Computed values

According to HISS + one-dimensional multiphonon theory with HSE06 coupling, a defect pair of carbon-site chlorine and silicon-site vanadium in 4H-SiC (on the quasi-cubic site of C and the quasi-cubic site of Si, net spin 1 μB at charge +3 and 2 μB at charge +2) (remark: from an extrapolated curve; other routes probably dominate; the repulsion is overstated; such values missed their lab check badly, and real capture can be far faster) has a direct multiphonon capture cross-section at 300 K (hole capture at charge +2) of 5.2e-22 cm².

At the r2SCAN + one-dimensional multiphonon theory with HSE06 coupling level, a Te_O center in zincite (ZnO) (spin magnetic moments of 0 and 1 μB in charge states +4 and +3, respectively, metastable in charge state +3) (remark: the same atoms are lower as another defect; one charge is never the lowest (negative U); an unsure charge correction; one vibration describes it poorly; one charge would lose its carrier to a band; from an extrapolated curve; other routes probably dominate; such values missed their lab check badly, and real capture can be far faster) shows a direct multiphonon capture cross-section at 300 K (electron capture at charge +4) of 7.8e-18 cm².

At the r2SCAN + one-dimensional multiphonon theory with HSE06 coupling level, a Cl_O center in monoclinic ZrO2 (3-fold Zr-coordinated O site, mean distance 2.09 Å, total magnetic moment 0 μB for q = +1 and 1 μB for q = 0) (remark: from an extrapolated curve; near or past the s-wave limit, so it only shows fast capture; such values missed their lab check badly, and real capture can be far faster) shows a direct multiphonon capture cross-section at 300 K (electron capture at charge +1) of 4.2e-14 cm².

At the HSE06 + one-dimensional multiphonon theory level, Sn on Ga's site next to a vacancy of As in zinc-blende GaAs in F-43m (net spin 0 μB at charge +2 and 1 μB at charge +1) (remark: one charge is never the lowest (negative U); the carrier changes its orbital on the way; from an extrapolated curve; such values missed their lab check badly, and real capture can be far faster) shows a direct multiphonon capture cross-section at 300 K (electron capture at charge +2) of 2.3e-14 cm², a direct multiphonon capture cross-section at 150 K (electron capture at charge +2) of 4e-14 cm², a direct multiphonon capture cross-section at 450 K (electron capture at charge +2) of 1.5e-14 cm², a direct multiphonon capture coefficient at 300 K (electron capture at charge +2) of 1.1e-06 cm³/s and an activation energy of the capture cross-section near 300 K (electron capture at charge +2) of -0.03 eV.

At the HISS + one-dimensional multiphonon theory with HSE06 coupling level, Ag on Hf's site in HfZrO4 in Pc (net spin 1 μB at charge -2 and 0 μB at charge -3) (remark: the host also self-traps holes; from an extrapolated curve; other routes probably dominate; depends on where the coupling is taken; such values missed their lab check badly, and real capture can be far faster) shows a direct multiphonon capture cross-section at 300 K (hole capture at charge -3) of 7.4e-24 cm².

At the HISS + one-dimensional multiphonon theory with HSE06 coupling level, the Ca_Ga–P_N complex in wurtzite GaN (spin magnetic moments of 0 and 1 μB in charge states +3 and +2, respectively, metastable in charge state +3) (remark: it has rearranged away from the named sites; one charge is never the lowest (negative U); the same atoms are lower as another defect; the repulsion is overstated; such values missed their lab check badly, and real capture can be far faster) shows a direct multiphonon capture cross-section at 300 K (hole capture at charge +2) of 1.4e-19 cm².

At the HISS + one-dimensional multiphonon theory with HSE06 coupling level, Hg on In's site in bixbyite In2O3 in Ia-3 (on the In site with 6 O neighbours at a mean 2.19 Å, net spin 0 μB at charge +1 and 1 μB at charge 0) (remark: a lower electronic state was found; the host also self-traps holes; such values missed their lab check badly, and real capture can be far faster) shows a direct multiphonon capture cross-section at 300 K (hole capture at charge 0) of 2.3e-15 cm².

At the HSE06 + one-dimensional multiphonon theory level, a Sb_La center in hexagonal La2O3 (spin magnetic moments of 1 and 0 μB in charge states -1 and -2, respectively, metastable in charge state -1) (remark: one charge is never the lowest (negative U); depends on where the coupling is taken; such values missed their lab check badly, and real capture can be far faster) shows a direct multiphonon capture cross-section at 300 K (electron capture at charge -1) of 3.5e-18 cm², a direct multiphonon capture cross-section at 150 K (electron capture at charge -1) of 1.9e-19 cm², a direct multiphonon capture cross-section at 450 K (electron capture at charge -1) of 2e-17 cm², a direct multiphonon capture coefficient at 300 K (electron capture at charge -1) of 4e-11 cm³/s and an activation energy of the capture cross-section near 300 K (electron capture at charge -1) of 0.12 eV.

At the r2SCAN + one-dimensional multiphonon theory with HSE06 coupling level, the N_O–V_Zn complex in InGaZnO4 in P2/m, #10 (cation-ordered structure, O site coordinated by 2 Ga + 2 Zn, average distance 2.03 Å, total magnetic moment 0 μB for q = -1 and 1 μB for q = -2, metastable configuration for q = -1) (remark: one charge is never the lowest (negative U); a lower electronic state was found; near or past the s-wave limit, so it only shows fast capture; such values missed their lab check badly, and real capture can be far faster) shows a direct multiphonon capture cross-section at 300 K (hole capture at charge -2) of 1.5e-14 cm².

According to r2SCAN + one-dimensional multiphonon theory with HSE06 coupling, interstitial Ta in alpha-Al2O3 in R-3c (net spin 1 μB at charge +2 and 2 μB at charge +1) (remark: one charge is never the lowest (negative U); other routes probably dominate; such values missed their lab check badly, and real capture can be far faster) has a direct multiphonon capture cross-section at 300 K (electron capture at charge +2) of 6.7e-18 cm².

According to DD-r2SCAN + one-dimensional multiphonon theory with HSE06 coupling, the Ge_Si–F_i complex in diamond cubic Si in Fd-3m, #227 (spin magnetic moments of 1 and 0 μB in charge states 0 and -1, respectively, metastable in charge state 0) (remark: one charge is never the lowest (negative U); the pair isn't bound at some charges; from an extrapolated curve; near or past the s-wave limit, so it only shows fast capture; such values missed their lab check badly, and real capture can be far faster) has a direct multiphonon capture cross-section at 300 K (hole capture at charge -1) of 4e-13 cm².

At the HSE06 + one-dimensional multiphonon theory level, the Si_Al–V_N complex in w-AlN (spin-polarized, total moment 0 μB at charge state 0 and 1 μB at charge state -1) (remark: from an extrapolated curve; other routes probably dominate; such values missed their lab check badly, and real capture can be far faster) shows a direct multiphonon capture cross-section at 300 K (electron capture at charge 0) of 3.6e-17 cm², a direct multiphonon capture cross-section at 150 K (electron capture at charge 0) of 5.4e-17 cm², a direct multiphonon capture cross-section at 450 K (electron capture at charge 0) of 2.7e-17 cm², a direct multiphonon capture coefficient at 300 K (electron capture at charge 0) of 7.6e-10 cm³/s and an activation energy of the capture cross-section near 300 K (electron capture at charge 0) of -0.02 eV.

According to HSE06 + one-dimensional multiphonon theory, Br on O's site in β-Ga2O3 in C2/m (on the O site with 3 Ga neighbours at a mean 1.91 Å, net spin 1 μB at charge +2 and 0 μB at charge +1) (remark: one charge is never the lowest (negative U); the host also self-traps holes; the repulsion is overstated; such values missed their lab check badly, and real capture can be far faster) has a direct multiphonon capture cross-section at 300 K (hole capture at charge +1) of 6.4e-22 cm², a direct multiphonon capture cross-section at 450 K (hole capture at charge +1) of 1.7e-20 cm², a direct multiphonon capture coefficient at 300 K (hole capture at charge +1) of 3.9e-15 cm³/s and an activation energy of the capture cross-section near 300 K (hole capture at charge +1) of 0.23 eV.

According to r2SCAN + one-dimensional multiphonon theory with HSE06 coupling, the N_O–Ta_Hf complex in monoclinic HfO2 in P21/c, #14 (4-fold Hf-coordinated O site, mean distance 2.20 Å, total magnetic moment 0 μB for q = 0 and 1 μB for q = -1) (remark: from an extrapolated curve; such values missed their lab check badly, and real capture can be far faster) has a direct multiphonon capture cross-section at 300 K (electron capture at charge 0) of 8.2e-15 cm².

According to r2SCAN + one-dimensional multiphonon theory with HSE06 coupling, C on S's site in 2H-WS2 in P63/mmc (net spin 0 μB at charge 0 and 1 μB at charge -1) (remark: from an extrapolated curve; other routes probably dominate; such values missed their lab check badly, and real capture can be far faster) has a direct multiphonon capture cross-section at 300 K (electron capture at charge 0) of 1.5e-24 cm².

According to DD-r2SCAN + one-dimensional multiphonon theory with HSE06 coupling, Re on Ti's site in rutile TiO2 in P42/mnm (net spin 2 μB at charge +1 and 3 μB at charge 0, in a metastable form at charge +1) (remark: the carrier changes its orbital on the way; depends on the cell's size; from an extrapolated curve; other routes probably dominate; such values missed their lab check badly, and real capture can be far faster) has a direct multiphonon capture cross-section at 300 K (electron capture at charge +1) of 7.6e-18 cm².